Calculated properties

Formula & System & Functional & Remark & Quadrupole coupling C_Q of ¹⁷O [MHz] \\
\hline
a-Ga-Zn-O (cation ratio Ga:Zn = 1:1) & O atom (bonded to 1 Ga and 3 Zn; 3.18 Å from the defect) at an O vacancy holding two H (charge +2; as one H on metal and a hydroxyl; the missing O was bonded to 2 Ga and 1 Zn; nearest metals Ga at 1.7 Å, Ga at 2.1 Å, Zn at 2.2 Å, Zn at 3.3 Å and Zn at 3.5 Å) & HSE06 on r²SCAN geometries & such values missed their lab check; a learned potential made the glass & 3.38 \\